*RhCl(PF3)2 + *H → *Rh(PF3)2 + *HCl on the mixed Al/Rh-terminated RhAl(110) surface by rev-vdW-DF2 (remark: this method puts whole depositions too far uphill) -> energy of reaction with all species adsorbed separately 0.66 eV
one He atom on free-standing monolayer h-BN with a ten-atom hole (two fused rings) whose 8 rim atoms each carry one H, the relaxed defect's two sides differ, and one is called the upper by rev-vdW-DF2 on r²SCAN+rVV10 geometries (remark: r2SCAN+rVV10 missed its lab check on the few such cases measured) -> adsorption energy (in its physisorption well on the upper side, negative if bound) -0.025 eV
electron-impact dissociative attachment of GaClI$_{2}$ gas forming GaClI and I⁻ by ωB97M-V//ωB97X-D3(BJ) (remark: not checked against measurements) -> reaction threshold energy from thermochemistry at 0 K -0.19 eV
bare Cu(111) surface, Mg atom (in C5H5Mg; bonded to 5 C, and to 3 Cu of the surface) of reacted MgCp2 (split into C5H5Mg (on Cu) and C5H5 (on Cu)), coverage 1.14 per nm² by RPBE ΔSCF on r²SCAN+rVV10 geometries (remark: its lab check passed, but had no case like this; its calibration, in a metal, may not carry over; other products may be lower) -> Mg 2p3/2 core-electron binding energy (CEBE) from E$_{F}$ on a scale anchored to one measured line 49.92 eV
amorphous In-Ga-Zn oxide (In:Ga:Zn = 2:2:1), Ga atom (bonded to 4 O; 3.73 Å from the defect) at interstitial H (charge -1; as a hydroxyl; nearest metals Ga at 2.3 Å, In at 2.5 Å, In at 2.7 Å, In at 2.9 Å and Zn at 3.2 Å) by DFT (r2SCAN) (remark: such values missed their lab check; a learned potential made the glass; metals trap two of the electrons, and in HSE06 such forms are almost never as stable as charge +1; the sign means little, as η is near 1) -> NQCC C_Q for Ga-71 22.6 MHz, quadrupolar asymmetry parameter η$_{Q}$ 0.92
the reaction N2H4* + F* → NH2NH* + HF* on Mo/N-terminated β-Mo2N(001) by RPBE//rev-vdW-DF2 (remark: a lower minimum lies just before the saddle) -> energy barrier measured from the isolated adsorbed reactants 1.13 eV
Sr-doped polar orthorhombic ZrO$_{2}$ (Pca2₁) with Sr on 3.12% of cation sites and charge-compensating vacancies on 1.56% of O sites, (001) film at +2% biaxial strain, one quasi-random Zr31SrO63 cell, single domain, axis 1 the long one and 3 along the polarization as counted from fluorite by r²SCAN+rVV10 (remark: not checked against measurements) -> piezoelectric stress constant e33 -2.18 C/m², piezoelectric stress constant e31 -2.86 C/m², piezoelectric stress constant e32 -2.29 C/m², piezoelectric stress constant e15 -0.55 C/m², piezoelectric stress constant e24 0.49 C/m²
the reaction SiC* → C* + Si* on Mo(321) by harmonic transition-state theory on r²SCAN+rVV10//rev-vdW-DF2 (remark: the same calculation in rev-vdW-DF2 missed its lab check on barriers) -> log₁₀ of the forward rate constant k$_{f}$ (s⁻¹) at 200 °C 4.8, log₁₀ of the forward rate constant k$_{f}$ (s⁻¹) at 300 °C 6.2, log₁₀ of the forward rate constant k$_{f}$ (s⁻¹) at 400 °C 7.2, log10 of the backward rate constant in site⁻¹ s⁻¹ at 300 °C and unit coverages 6.4
rock-salt MgO with 1 Be for Mg in 16 formula units, (001) film at +2% biaxial strain, space group Cm, pseudocubic axes a ≤ b by PBEsol on r²SCAN+rVV10 geometries (remark: not checked against measurements) -> a-axis Born effective charge averaged over the O atoms -1.98 e, mean oxygen dynamical effective charge along the b axis -1.98 e, mean cc component of the Born effective charge tensor of O -1.96 e
all-amorphous HfO$_{2}$-on-In$_{3}$GaZn$_{2}$O$_{8}$ stack, O atom (bonded to 1 Zn at 2.05 Å and 3 In at 2.05 to 2.13 Å; 3.8 Å into the amorphous In3GaZn2O8 from the interface) in a stack by r²SCAN ΔSCF on HSE06 geometries (remark: atoms' shifts narrowly missed their lab check; one small model of the interface) -> E$_{B}$ − ⟨E$_{B}$⟩ for O 1s (average taken inside the amorphous In$_{3}$GaZn$_{2}$O$_{8}$) -0.45 eV
BN in F-43m, As on B's site, charge +2, no free-carrier scattering, 1e20 defects/cm³ by HSE06 (partly with r²SCAN force constants) + T-matrix and Boltzmann transport (remark: the same calculation in r2SCAN missed its lab check on dopants that give free carriers; the defect's scattering is probably a little low; from a small supercell, whose images affect the defect strongly) -> LTC at 300 K with the defect modelled solely by changes in interatomic force constants 700 W/m·K
Rh in Fm$\bar{3}$m, free-standing (110) nanofilm (thickness 0.67 nm), 5 atomic layers, with 9.8 O atoms/nm² adsorbed in an ordered layer on the top face by DFT (r2SCAN) (remark: magnetic here, unlike the bulk, perhaps spuriously) -> vertical distance of oxygen above the slab's uppermost atom 0.61 Å, closest contact distance from adsorbed oxygen to any rhodium atom 1.98 Å
amorphous InGaZnO$_{4}$, O atom (bonded to 3 Ga; 2.94 Å from the defect) at an O vacancy (charge +2; the missing O was bonded to 2 Ga and 1 Zn; nearest metals Ga at 2.3 Å, Zn at 2.6 Å, Ga at 3.0 Å, Ga at 3.4 Å and Zn at 3.4 Å) by HSE06 on r²SCAN geometries (remark: such values missed their lab check; a learned potential made the glass) -> C_Q(¹⁷O) 5.21 MHz
gas-phase ligand-exchange reaction Nb(CH$_{3}$)$_{3}$Cl$_{2}$ + Si$_{2}$H$_{6}$ → NbH(CH$_{3}$)$_{2}$Cl$_{2}$ + CH$_{3}$SiH$_{2}$SiH$_{3}$ by r²SCAN-D4//ωB97X-D3(BJ) (remark: not checked against measurements) -> enthalpy of activation at 298 K (singlet pathway, from separated reactants) 106.6 kJ mol⁻¹
F on O's site in amorphous In-Zn oxide (In:Zn = 1:1), at an O site originally bonded to Zn at 1.97 Å, In at 2.17 Å, In at 2.17 Å, In at 2.22 Å by DFT (r2SCAN) (remark: a learned potential made the glass; not checked against measurements; one site in one model) -> reaction energy for filling the oxygen vacancy with ½F$_{2}$ (charge state 0 → +1, Fermi level at the CBM, negative if favorable) -5.30 eV, reaction energy for filling the oxygen vacancy with ½F$_{2}$ (charge state +2 → +1, Fermi level at the CBM, negative if favorable) -4.47 eV
vanadium nitride V$_{2}$N in P$\bar{3}$1m, Cu$_\text{i}$ diffusion by DFT (r2SCAN) -> QTAIM charge of Cu in the ground-state configuration -1.11 e, Cu magnetic moment in the lowest-energy configuration 0.0 Bohr magnetons, defect relaxation volume in the ground state 15.3 Å3, closest Cu-V contact in the lowest-energy structure 2.16 Å
amorphous indium zinc oxide with an atomic In:Zn ratio of 2:1, In atom (neighbours O at 2.04, 2.10, 2.12, 2.21 and 2.24 Å; nearest metal In at 3.21 Å; 3.35 Å from the defect) at an O vacancy holding two H (charge +1; as two H on metals; the missing O was bonded to 3 In and 1 Zn; nearest metals In at 2.2 Å, In at 2.2 Å, In at 2.5 Å, Zn at 2.6 Å and In at 3.3 Å) by HSE06 on r²SCAN geometries (remark: a learned potential made the glass; the structure isn't a minimum in HSE06; this form is never the stable one in HSE06) -> s-orbital spin population in the atom's PAW sphere 0.000 electrons, atomic p spin population (PAW sphere) 0.003 electrons, d spin density integrated over the atom's PAW sphere 0.002 electrons
a-Al$_{2}$O$_{3}$ functionalized with OH at 7.2 groups/nm², surface Al atom (bonded to 4 O, and to O of the adsorbate; 1.6 Å below the adsorbate-free surface's top heavy atom) beside intact adsorbed Hf(OMe)4, coverage 0.90 per nm² by r²SCAN ΔSCF on r²SCAN+rVV10 geometries (remark: its lab check passed, but had no case like this; one small patch, and a learned potential made the glass; the surface is metastable, as it has a lower form; partly dissociated, with a bond stretched by over 18%; a bond of the surface opens) -> E$_{B}$(Al 2p3/2) − E$_{B}$(substrate Al 2p3/2) 0.40 eV, initial-state contribution to the substrate-referenced aluminum 2p3/2 binding-energy shift 0.28 eV, final-state component of the Al 2p3/2 CLS (referenced to the substrate line) 0.12 eV
I-loss channel forming MoOCl⁻ in DEA to gaseous MoOClI by B2GP-PLYP-D3(BJ)//ωB97X-D3(BJ) (remark: not checked against measurements; a ground state's spin is unsure) -> reaction threshold energy from thermochemistry at 0 K 1.78 eV
Nb(CH3) adsorbed on Si-terminated NbSi2(10-12) by RPBE//rev-vdW-DF2 (remark: the same calculation in rev-vdW-DF2 missed its lab check) -> E$_{form}$ (ref. Nb(s), CH$_{4}$(g), H$_{2}$(g)) 0.34 eV
amorphous oxide with a metal composition of In:Ga:Zn = 3:1:2, In atom (with a share of the trapped electrons; neighbours O at 2.27, 2.33 and 2.35 Å; nearest metal Zn at 3.32 Å; 1.66 Å from the defect) at an O vacancy (charge 0; the missing O was bonded to 2 In and 1 Ga; nearest metals In at 1.7 Å, In at 2.3 Å, Ga at 2.4 Å, Ga at 3.1 Å and Zn at 3.5 Å) by HSE06 ΔSCF on r²SCAN geometries (remark: not checked against measurements; a learned potential made the glass; it may ionize in a larger cell) -> ΔE$_{B}$(In 3d) with respect to the pristine-film In average -0.56 eV
pseudomorphic Hf/W(100), 3 monolayers by r²SCAN+rVV10 (remark: the slab's magnetism may be an artefact) -> E$_{vac}$ − E$_{F}$ 4.23 eV, closest film–substrate contact to W, first film layer 2.87 Å, top-layer spin magnetic moment per atom (Hirshfeld, absolute value) 0.62 Bohr magnetons, d-band center of the top layer relative to the Fermi level 1.72 eV
substitutional N on one Al site 5.7 Å below the Al-terminated NiAl(100) surface, N relaxes off the site by BEEF-vdW on rescaled rev-vdW-DF2 geometries (remark: the same calculation in rev-vdW-DF2 missed its lab check on pure metals; the clean slab may be magnetic; run without spin, though it may be magnetic) -> substitutional impurity formation energy (μ_N set by gaseous NH$_{3}$ minus 3/2 H$_{2}$, μ_Al by bulk solid Al) 4.45 eV
SiO$_{2}$ (amorphous, surface OH: 4.1 nm⁻²), band of the antisymmetric Si-Cl stretch of Cl bonded to Si (one mode per cell) at the reacting site after the step O-H* + SiHCl3 → O-SiHCl2* + HCl, 1.5 nm² cell by rev-vdW-DF2 (remark: such values missed their lab check in r2SCAN+rVV10; one small patch, and a learned potential made the glass; the product may have lower forms) -> ω$_{harm}$ 557 cm-1
aqueous-phase scission of the silicon–oxygen bond in Si(OH)$_{2}$F-OSiH$_{3}$ (a molecular model for SiO$_{2}$) by the NH$_{2}$O⁻ ion, 3 further explicit waters, etchant at 1 mol/L, associative path by LC-ωPBE-D3(BJ)/SMD//B3LYP-D4 (remark: this method missed its lab check) -> ΔG$_{RC}$ relative to isolated reactants (T = 25 °C) -39.7 kJ mol⁻¹, G$_{rel}$ of the 1st TS (forming Si–O bond, 25 °C, zero at separated reactants) 1.2 kJ mol⁻¹, free energy of the adduct intermediate relative to the isolated reactants at 25 °C -29.4 kJ mol⁻¹, ΔG‡(TS2) with respect to the separated reactants for Si–O bond scission at 25 °C 28.7 kJ mol⁻¹, free energy of the product complex with respect to the isolated reactants at 25 °C -10.0 kJ mol⁻¹
the reaction acac* → CH3C(O)CC(CH3)O* + H* on Ir(111), acac: acetylacetonate by rev-vdW-DF2 -> C-H separation at the saddle point for the dissociating bond 1.48 Å, abs(ν$_{imag}$) at the TS, rigid slab 728 cm-1, Q$_{ads}$^TS (Bader, net) -0.42 e, change in forward activation energy on including zero-point energy -0.13 eV
antipolar orthorhombic (Pbca) Hf0.5Zr0.5O2 with In on 6.25% of the cation sites and Ta on 6.25% of the cation sites, stress-free, one quasi-random Hf14Zr14In2Ta2O64 cell by r²SCAN+rVV10 -> mean Bader charge on In atoms 2.04 e, mean Bader charge on Hf atoms 2.73 e, mean Bader charge on Zr atoms 2.69 e, mean Bader charge on Ta atoms 3.04 e, mean Bader charge on O atoms -1.34 e
a free-standing (001) film of 6 cation layers cut from monoclinic (P21/c) ZrO2, at +3% biaxial strain, bare by one-shot HSE06 on r²SCAN+rVV10 orbitals and geometries (remark: not checked against measurements; the k-mesh can miss a band edge) -> electron affinity (EA) based on the bulk conduction band edge, averaged over the top and bottom surfaces 2.90 eV
amorphous oxide with a metal composition of In:Ga:Zn = 5:1:3, Zn atom (bonded to 5 O; 2.58 Å from the defect) at interstitial H (charge -1; as H on metal; nearest metals Zn at 1.7 Å, In at 1.8 Å, Zn at 2.6 Å, Zn at 3.1 Å and Ga at 3.2 Å) by LAK on r²SCAN geometries (remark: such values missed their lab check; a learned potential made the glass; usually not the lowest form at this charge) -> ⁶⁷Zn quadrupole coupling C_Q (eQV_zz/h) 19.5 MHz
hydrogenated amorphous silicon nitride (a-SiN:H, 20 at.% H, Si$_{44}$N$_{62}$H$_{26}$ supercell), reaction Si-N + HF → Si-F + H-N of one molecule with one Si-N bond, at one 1.86 Å bond picked for a low product, with the attacked Si bonded to 4 N, and the leaving N to 3 Si at angles of 120° and 128° to the bond, with the molecule beside it, before it reacts by r²SCAN+rVV10 (remark: the glass is a bond-switching model) -> interatomic distance from the attacked Si center to the leaving-group N 1.87 Å, r(Si_attacked–F_molecule) 3.27 Å, d(F_molecule–H_transferred) 0.97 Å, distance of the transferred hydrogen atom from the leaving nitrogen atom 2.46 Å
the gas-phase reaction MoOF4 + cyclo[NHSiH2NHSiH2] → MoO(cyclo[NSiH2NHSiH2])F3 + HF, second reactant: a molecular model of a silazane ring of two Si; surface modeled: silicon nitride by CCSD(T)//ωB97X-D3(BJ) (remark: not checked against measurements; a structure keeps a stray imaginary mode) -> ΔH$_{rxn}$ at 298 K 5.6 kJ mol⁻¹
amorphous oxide with a metal composition of In:Ga:Zn = 3:1:1, O atom (bonded to 2 In and 1 Ga; 2.85 Å from the defect) at interstitial H (charge +1; as a hydroxyl; nearest metals In at 2.5 Å, Zn at 2.6 Å, In at 2.8 Å, In at 2.8 Å and Zn at 2.8 Å) by LAK on r²SCAN geometries (remark: such values missed their lab check; a learned potential made the glass; includes a lasting rearrangement of the glass) -> C_Q(¹⁷O) 2.54 MHz